Within rev-vdW-DF2, the transition state for H diffusion into Ru(10-11) (H coverage 1.5 atoms/nm², between the most stable surface site and the most stable subsurface site up to 2.15 Å deep) is found to have a vibrational frequency of H in the fixed host (lower of two modes across the path) of 1503 cm⁻¹ and a vibrational frequency of H in the fixed host (higher of two modes across the path) of 1786 cm⁻¹.

indium monoarsenide (#216) (fully relaxed (111)[-1-12] shear deformation) was studied in DFT (r2SCAN), where its distance between the In-As neighbours that the load stretches most (at 38.5% shear strain) equals 2.874 Å.

Within HSE06+D3(BJ)//r²SCAN+rVV10, 4-atom Ni cluster on clean Si(100), p(2×2) asymmetric-dimer reconstruction (lowest-lying isomer found, unreacted with the support) (remark: the same calculation in r2SCAN+rVV10 missed its lab check; may include a change of the surface itself; an atom lies within the surface; the lowest form lies wholly beneath the top layer; rests on an intact structure that is metastable against reacting with the surface; the flat form may be barely stable, or a saddle; the flat form isn't level) is found to have a binding energy per atom against isolated adatoms (positive if bound) of -0.34 eV.

Within r²SCAN+rVV10, wurtzite AlN with In on 4.17% of the cation sites and Y on 4.17% of the cation sites (stress-free, one quasi-random Al44In2Y2N48 cell, uniform polarization reversal through the layered hexagonal structure) is found to have a mean travel of the anions relative to the cations of 1.179 Å and an effective charge of an anion over its travel of -2.97 e.

Within LAK on r²SCAN geometries, an O atom (bonded to 1 In and 3 Zn at 1.93 to 2.18 Å) in amorphous In-Zn oxide (In:Zn = 1:5) (defect-free, quenched sample 3) (remark: such values missed their lab check; a learned potential made the glass) is found to have a quadrupole coupling C_Q of ¹⁷O of -4.46 MHz.

an individual Sn adatom at the Ag(111) B-step with triangular microfacets was studied in r²SCAN+rVV10 (remark: this method missed its lab check on metal adatoms; one such structure, met by chance), where its adsorption energy from the free atom, once it has entered or rearranged the surface equals -3.998 eV.

The reaction Sn-O-H* + Sn(NMe2)4 → Sn-O-Sn(NMe2)3* + HNMe2 (next cycle's ligand exchange; following O-H* + SnCl4 → O-SnCl3* + HCl and then O-SnCl3* + H2O → O-SnCl2(OH)* + HCl and then O-SnCl2(OH)* + H2O → O-SnCl(OH)2* + HCl and then O-SnCl(OH)2* + H2O → O-Sn(OH)3* + HCl; the grafted Sn is bonded to one O and one OH of the surface) on α-cristobalite SiO2(101) at a hydroxyl coverage of 4.9 nm⁻² (one OH per silanol Si) (slab area 1.63 nm² per cell) was studied in r²SCAN+rVV10 (remark: the starting surface has a lower form), where its highest occupied level of the slab (after the step, with any gaseous product gone, relative to vacuum) equals -4.68 eV, its lowest unoccupied level of the slab (after the step, with any gaseous product gone, relative to vacuum) equals -1.85 eV and its change in the cell's outward dipole (after the step, with any gaseous product gone, from the surface before the step) equals 0.70 e Å.

the intermediate in the aqueous cleavage of the Si-O bond of Si(NH2)(OH)2-OSiH3 (a cluster model of silicon oxynitride) by F⁻ with NH4⁺ (3 further explicit waters, etchant at 1 mol/L, its parts already together, associative path; at this point: adduct) was studied in B3LYP-D4/C-PCM, where its Si-O distance (bond to the leaving group) equals 1.762 Å, its Si-F distance (new bond) equals 1.756 Å and its angle between the new bond and the bond to the leaving group equals 178 degrees.

the reaction Ni(acac)* → Ni* + acac* on Al-terminated NiAl(100) (acac: acetylacetonate) was studied in rev-vdW-DF2 (remark: this method puts whole depositions too far uphill), where its reaction energy (each species adsorbed separately) equals -0.41 eV.

a regular Hf-O bond near the interface of HfO2 on In-terminated InAs(001) (3.2 Å into the amorphous HfO2 from interface 1, the upper cation-terminated (001) face of InAs against HfO2, total charge 0, reaction: among the atoms of Hf-O + H2, a step that breaks In-O, In-O, O-Hf, O-Hf, Hf-O and H-H and forms In-O, In-H, O-Hf, O-H, O-Hf, Hf-O and Hf-O) was studied in HSE06 + transition-state theory with a kT/h prefactor (remark: one path at one site in one model; a more direct path may be much lower; not checked against measurements), where its log10 of the zero-point-corrected forward rate per second (at 125 °C) equals 2.9, its log10 of the zero-point-corrected forward rate per second (at 400 °C) equals 7.2, its log10 of the zero-point-corrected reverse rate per second (at 125 °C) equals 7.5 and its log10 of the zero-point-corrected reverse rate per second (at 400 °C) equals 9.9.

the gas-phase dissociative ionization e⁻ + P(OH)(OiPr)2 → P(OH)(OiPr) + OiPr⁺ (rearranged) + 2 e⁻ was studied in r²SCAN-D4//ωB97X-D3(BJ) (remark: not checked against measurements), where its thermochemical threshold energy at 0 K equals 9.46 eV.

Within rev-vdW-DF2, SiCl4 adsorbed on Si-terminated tetragonal WSi2(112) precovered with 9.6 CO per nm² (1.24 nm² cell) (remark: the surface itself rearranges; the layer rearranges into a lower form than its reference; the layer has a lower arrangement that the search missed; the search may have missed a lower arrangement of the layer; may include a further rebuilding of the surface; the layer is metastable) is found to have a net Bader charge on the adsorbate of 0.04 e, a work function change on adsorption of -0.19 eV and a highest harmonic wavenumber of the adsorbate of 597 cm-1.

Within RPBE on r²SCAN geometries, an Os interstitial (Os_i) in zirconium(III) nitride (#225) (remark: not checked against measurements; it pushes an atom of N off its site) is found to have a solution energy (against bulk Os) of 9.54 eV.

Within LAK on r²SCAN geometries, an O atom (bonded to 2 In and 1 Ga at 1.88 to 2.24 Å) in amorphous In-Ga oxide (In:Ga = 2:1) (defect-free, quenched sample 6) (remark: such values missed their lab check; a learned potential made the glass) is found to have a quadrupole coupling C_Q of ¹⁷O of 4.14 MHz.

the second intermediate in the aqueous cleavage of the Si-Si bond of Si(SiH3)(OH)2-SiH3 (a cluster model of silicon) by OH⁻ (4 further explicit waters, etchant at 1 mol/L, associative path; at this point: with the bond broken and a new group on the center) was studied in B3LYP-D4/C-PCM, where its Si-Si distance (bond to the leaving group) equals 4.239 Å.

W substituting for Al (W_Al) in 2H-aluminium nitride (charge -1, spin 2, about Cs symmetry, nucleus: Al with 4 N at 1.85 to 1.90 Å, 3.17 Å from the atom with the most spin, mean of 2 alike) was studied in r²SCAN on HSE06 geometries (remark: sensitive to the k-mesh; the isotropic part lacks core polarization), where its isotropic ²⁷Al hyperfine coupling a equals 8.61 MHz and its axial ²⁷Al hyperfine coupling b (A∥ = a + 2b) equals 0.60 MHz.

Cleavage through a sheet of Si on Ti sites in the (100) plane of TiN (Fm-3m) (2.79 Si per nm² or 1 per 4 primitive cells of the plane, neutral cell, cut between atomic planes 2.12 Å apart, with Ti and N outermost on both sides) was studied in DFT (r2SCAN) (remark: not checked against measurements), where its change in the rigid work of separation per Si atom (from the pure crystal's) equals -0.05 eV, its peak traction (in rigid separation) equals 33.2 GPa and its relative change in the peak traction (from the pure crystal's) equals 3.6 %.

The band of the bend of OH bonded to two Zn (the lower in wavenumber of 2 such; one mode per cell) at the reacting site after the step O-H* + O-AlMe2* → (O)2AlMe* + CH4 (earlier: AlMe3 monomer binds at O-H and loses Me as CH4) on a-InGaZnO4 surface at a coverage of 6.9 OH/nm² (supercell cross-section 1.2 nm²) was studied in r²SCAN+rVV10 (remark: one small patch, and a learned potential made the glass; noisy force constants; the product may have lower forms), where its share of the named motion in the band equals 69 %.

the reaction AlI3* → AlI2* + I* on Al-terminated θ-CuAl2(001) precovered with 15.7 Al per nm² (1.46 nm² cell) was studied in harmonic transition-state theory on RPBE//rev-vdW-DF2 (remark: may be too fast, as any rise to the separated fragments isn't counted), where its log10 of the reaction probability per collision from the gas (300 °C) equals 0.0.

Within BEEF-vdW on rev-vdW-DF2 geometries, an ordered monolayer of the carboxylic acid C7H5F9O2 (R-COOH → RCOO* + H*, R = 1H,1H,2H,2H-perfluorohexyl, H* on a surface anion) on pristine (-111) facet of monoclinic-phase HfO2 (remark: this kind of calculation missed its lab check) is found to have a packing density with the lowest energy per molecule (out of 2.29 and 3.44) of 2.29 molecules/nm².

Si at the fcc Cu Σ7(111) twist grain boundary (1 solute atom per 1.16 nm²) was studied in DFT (r2SCAN) (remark: this method missed its lab check), where its segregation energy from a substitutional site in bulk Cu (negative if bound) (most stable site) equals -0.12 eV.

A Br interstitial (Br_i) in trinickel aluminide (#221) (P_Br2 = 1 bar, solid solution only, compounds not considered) was studied in DFT (r2SCAN) (remark: not checked against measurements; run without spin, though r2SCAN would give the crystal moments; the small cell strains the interstitial, raising its energy), where its log10 of the solubility in Br atoms per host atom (100 °C) equals -83.8, its log10 of the solubility in Br atoms per host atom (400 °C) equals -48.7 and its log10 of the solubility in Br atoms per host atom (800 °C) equals -32.4.

Within r²SCAN+rVV10 on rescaled rev-vdW-DF2 geometries, S diffusion from below toward the Si-terminated (111) facet of C54 TiSi2 (axes a < b < c, 1.5 S atoms/nm², from the most stable site at most 2.15 Å below the surface to the most stable surface site) (remark: not checked against measurements; the clean surface is partly reconstructed; a host atom moved far off its site; metastable, as a structure with a displaced host atom lies lower; the saddle leads to a state with a displaced host atom) is found to have an overall barrier (without zero-point energy) of 0.37 eV.

an extra Ir atom in phosphosilicate glass with one P to eight Si (total cell charge +3, mean over cells of the lowest-energy site) was studied in DFT (r2SCAN) (remark: the glass is a bond-switching model), where its Bader charge of Ir equals 1.47 e and its net spin moment equals 2 μB.

Within r²SCAN on HSE06 geometries, Fe on Ga's site next to In on Ga's site in β-Ga2O3 (C2/m) (charge 0, spin 5/2, on the Ga site with 6 O at a mean 2.00 Å and the Ga site with 6 O at a mean 2.00 Å, about C1 symmetry, nucleus: In with 6 O at 2.08 to 2.19 Å, part of the defect, 3.1 Å from the atom with the most spin) is found to have a quadrupole coupling eQVzz/h of ¹¹⁵In of 97.6 MHz and a net spin on the atom (in its Voronoi cell) of 0.003 electrons.

a free-standing (111) film of 5 cation layers cut from cubic (fluorite, Fm-3m) CeO2 (with 5 HF taken up on each face per 51 Å² cell) was studied in r²SCAN+rVV10 (remark: not checked against measurements), where its mean bond length of O bound to 4 cations (at the surface) equals 2.35 Å, its mean Bader charge of O bound to 4 cations (at the surface) equals -1.18 e, its mean bond length of H2O bound to 1 cation (at the surface) equals 2.56 Å, its mean Bader charge of H2O bound to 1 cation (at the surface) equals 0.05 e and its mean Bader charge of OH3 bound to no cations (at the surface) equals 0.79 e.

Ni4 cluster on Ir(111) (non-reacted adsorption configuration) was studied in r²SCAN+rVV10 (remark: this method missed its lab check), where its energy of the heaped or upright form less the flat-lying form equals 0.74 eV.

Within r²SCAN on r²SCAN+rVV10 geometries, a C atom (in C9H21O3Ti; bonded to H, O and 2 C; C-O 1.42 Å, C-C 1.52 Å) of the adsorbed product of the step Ti(OiPr)4 → Ti(OiPr)3* + OiPr* on bare wurtzite ZnO(10-10) (coverage 0.75 per nm²) (remark: the product may have lower forms) is found to have a Bader charge of C (ground state) of 0.56 e, a Bader charge of C (with the core hole, counting its charge) of -0.54 e and an adsorbate's gain of Bader electrons with the core hole (which overstates the charge transfer) of 0.21.

Within r²SCAN with HSE06 band edges, Ru on Ga's site in luzonite Ga3AlAs4 (P-43m) (an ordered alloy) (remark: a charge may not be stable) is found to have a lowest stable charge of -2 e.

Within ωB97M-V/SMD//B3LYP-D4, the aqueous oxidation of the Ge-Si bond of Ge(OH)3-SiH3 (a cluster model of SiGe) by peracetic acid with HF (3 further explicit waters, etchant at 1 mol/L, its parts already together, multistep oxidation) (remark: this method missed its lab check) is found to have a Gibbs energy of the reactant complex relative to the separated reactants (25 °C) of 19.9 kJ/mol, a Gibbs energy of the first transition state relative to the separated reactants (Ge-F forms, 25 °C) of 50.6 kJ/mol, a Gibbs energy of the first intermediate relative to the separated reactants (adduct, 25 °C) of 35.2 kJ/mol, a Gibbs energy of the second transition state relative to the separated reactants (Si-F forms and Ge-F breaks, 25 °C) of 61.7 kJ/mol, a Gibbs energy of the second intermediate relative to the separated reactants (with the bond whole, 25 °C) of 43.8 kJ/mol and a Gibbs energy of the third intermediate relative to the separated reactants (with the bond whole, 25 °C) of 38.1 kJ/mol.

the aqueous cleavage of the Si-O bond of SiF3-OSn(OH)3 (a cluster model of a silicate of Sn) by water (3 further explicit waters, in pure water, associative path) was studied in PBE0-D3(BJ)/SMD//B3LYP-D4 (remark: this method missed its lab check; no saddle was found, so a constrained structure stands in for it; includes the metal's uptake of water; the metal may hold too few waters; forms with a further bridge, which can be much lower, were left out), where its Gibbs energy of the fourth transition state relative to the separated reactants (Si-O breaks, 25 °C) equals -10.8 kJ/mol.

atomic H on the Mo(111) surface (the most weakly bound atom of an adsorbed layer of 15.5 H atoms/nm² (8 per cell), with the others left on the surface, most stable site) was studied in rev-vdW-DF2, where its height of H above the clean surface's top atoms equals 1.02 Å, its distance from H to the nearest Mo equals 1.86 Å, its distance from H to the nearest H equals 2.07 Å, its distance from H to the nearest other H of the layer equals 2.07 Å and its Bader charge of H equals -0.36 e.